Q: What does optB88-vdW//r2SCAN+rVV10 give for the reaction Ru(chd)(CO)3 → C9H7O3Ru* + H* (by C-H scission; Ru(chd)(CO)3 = tricarbonyl(1,3-cyclohexadiene)ruthenium) at a full inhibitor layer of 3-hexyne (bound by hexyne → C6H9* + ½ H2; 3.2 per nm²) on bare Ru(0001) surface (surface cell area 1.57 nm²) (remark: not checked against measurements; a product has no bond to the surface, and might desorb; the inhibitors move aside, over an unknown barrier)?
A: The reaction energy (from the separated reactants to the adsorbed products) is 0.60 eV.

Task: estimate the optB88-vdW//rev-vdW-DF2 result for the reaction chd* → cyclo[CH2CHCHCHCHCH]* + H* on Si-terminated C49-TiSi2(021) (axes a < c < b) (chd: 1,3-cyclohexadiene) (remark: not checked against measurements; the surface itself rearranges).
Answer: reaction energy (each species adsorbed separately) -0.04 eV

Q: What does RPBE//rev-vdW-DF2 give for the reaction MoOCl3* + BH2* → MoOCl2* + BH2Cl* on Mo(110) (remark: this method puts whole depositions too far uphill)?
A: The reaction energy (each species adsorbed separately) is 0.27 eV.

Q: What does optB88-vdW//rev-vdW-DF2 give for CH3NCH* → CH3N* + CH* on Al-terminated RuAl(100) (remark: not checked against measurements)?
A: The reaction energy (each species adsorbed separately) is 0.68 eV.

Task: estimate the rev-vdW-DF2 result for CH2CHCHCH* → CHCHCHCH* + H* on the Si-terminated (10-11) surface of hexagonal MoSi2 (remark: not checked against measurements).
Answer: reaction energy (each species adsorbed separately) -0.10 eV

Task: estimate the rev-vdW-DF2//r2SCAN+rVV10 result for the reaction MoCl5 → MoCl4* + Cl* at a full inhibitor layer of trimethoxy(propyl)silane (bound by Si(nPr)(OMe)3 + H* → SiC5H13O2* + CH4O; 2.3 per nm²) on hydroxylated m-ZrO2(-111) surface (4.5 bridging OH/nm²) (surface cell area 1.33 nm²) (remark: not checked against measurements; a surface atom is drawn up, over an unknown barrier; other bonds change too).
Answer: reaction energy (from the separated reactants to the adsorbed products) 0.14 eV

Task: estimate the r2SCAN+rVV10 result for the etch step *NbOCl + *Cl → NbOCl2(g) (the Nb is an adatom, and takes Cl from the terrace) on Nb(110) with 0.8 Cl per nm² on its terrace (1.23 nm² cell) (remark: not checked against measurements; the open-shell product is less sure).
Answer: reaction energy (to the separated products) 5.98 eV and desorption energy of the gaseous product 5.67 eV

Q: What does optB88-vdW//r2SCAN+rVV10 give for the reaction [C2H5O]* + MoO2Cl2 → Cl* + [C2H5O]MoO2Cl at a full inhibitor layer of ethanol (bound by EtOH + OH* → C2H5O* + H2O; 5.9 per nm²) on amorphous HfO2 with 6.7 OH per nm² (1.19 nm² cell) (remark: not checked against measurements; in the adsorbed product the ligand only bridges to the surface; one patch of a glass that a learned potential made)?
A: The reaction energy (from the separated reactants to the adsorbed products) is -0.31 eV.

Task: estimate the r2SCAN+rVV10//rev-vdW-DF2 result for the surface reaction OSiO_ads → SiO_ads + O_ads on CoAl(110), Al/Co termination (remark: not checked against measurements; the slab's lower magnetic state isn't used).
Answer: reaction energy (each species adsorbed separately) 0.01 eV

Task: estimate the ωB97M-V//r2SCAN+rVV10 result for the reaction C5H13O2Si* + H* → C3H8 + C2H6O2Si* at a full inhibitor layer of trimethoxy(propyl)silane (bound by Si(nPr)(OMe)3 + H* → SiC5H13O2* + CH4O; 1.6 per nm²) on amorphous Ta2O5 with 4.7 OH per nm² (1.27 nm² cell) (remark: r2SCAN+rVV10 missed its lab check on layers' densities and losses; one patch of a glass that a learned potential made; the gaseous product is hardly bound there; the slab has a lower form).
Answer: reaction energy (to the adsorbed products) 1.31 eV

Q: What does rev-vdW-DF2 on r2SCAN+rVV10 geometries give for the reaction Si-OH + H2O → Si-OH + H2O of one molecule with one Si-OH bond in a-SiO2 with OH:Si = 1:6 (Si36O75H6 cell) (for a representative 1.61 Å bond between the Si under attack (bound to 4 O) and the leaving-group O (bound to 1 H and 1 Si, bond angle 127°)) (remark: the same calculation in r2SCAN+rVV10 missed its lab check on reaction energies; the glass is a bond-switching model; an exchange, so it measures only a rearrangement of the glass)?
A: The reaction energy (from the free gas and the empty glass, with the by-product removed to the gas, negative if favourable) is 0.01 eV.

Q: What does r2SCAN+rVV10 give for the reaction Si-Si + H2 → Si-H + H-Si of one molecule with one Si-Si bond in hydrogenated amorphous silicon, with 10% H (modelled as H12Si108) (mean over 3 typical bonds) (remark: this method missed its lab check on reaction energies; a learned potential made the glass; some cells of the glass have a lower form)?
A: The reaction energy (from the free gas and the empty glass, negative if favourable) is 0.88 eV.